Simulation summary

[r²SCAN] GaBiCa2O6 (P2_1/c, monoclinic), at 300 K: lattice contribution to the thermal conductivity = 3.9 W/mK, κ_L (isotopically pure) = 3.9 W/mK, lattice thermal conductivity κ_L for 100 nm grains = 3.0 W/mK, lattice thermal diffusivity = 1.4 mm²/s, isochoric heat capacity per unit volume = 2.75 MJ/(m³ K), specific-heat-weighted anharmonic phonon linewidth in percent of frequency = 2.9
[r²SCAN+U] perovskite MnCaO3 (Pnma, orthorhombic), at 600 K: phonon thermal conductivity along the a axis = 4.7 W/mK, κ_L along b = 4.5 W/mK, κ_L,c = 4.4 W/mK
[r²SCAN] AuPdF5 (P-1, triclinic), at 300 K: phonon thermal conductivity along the a axis = 2.1 W/mK, κ_L along b = 2.6 W/mK, κ_L,c = 2.9 W/mK
[r²SCAN] Mg2ZnAs2 (P3m1), at 300 K: lattice contribution to the thermal conductivity = 1.8 W/mK, κ_L (isotopically pure) = 1.8 W/mK, lattice thermal conductivity κ_L for 100 nm grains = 1.5 W/mK, lattice thermal diffusivity = 0.92 mm²/s, isochoric heat capacity per unit volume = 1.94 MJ/(m³ K), specific-heat-weighted anharmonic phonon linewidth in percent of frequency = 4.1
[r²SCAN] zircon-type VYbO4, at 300 K: phonon thermal conductivity along the a axis = 4.8 W/mK, κ_L along b = 4.8 W/mK, κ_L,c = 5.9 W/mK
[r²SCAN+rVV10] NdSBr (P2_1/c, monoclinic), at 600 K: phonon thermal conductivity along the a axis = 0.81 W/mK, κ_L along b = 1.3 W/mK, κ_L,c = 1.2 W/mK
[r²SCAN] Y2O(CN2)2 (C2/c), at 600 K: lattice contribution to the thermal conductivity = 2.4 W/mK, κ_L (isotopically pure) = 2.4 W/mK, lattice thermal conductivity κ_L for 100 nm grains = 2.1 W/mK, lattice thermal diffusivity = 0.82 mm²/s, isochoric heat capacity per unit volume = 2.95 MJ/(m³ K), specific-heat-weighted anharmonic phonon linewidth in percent of frequency = 4.5
[r²SCAN] BiGdSr2O6 (P2_1/c, monoclinic), at 600 K: phonon thermal conductivity along the a axis = 1.8 W/mK, κ_L along b = 1.7 W/mK, κ_L,c = 1.7 W/mK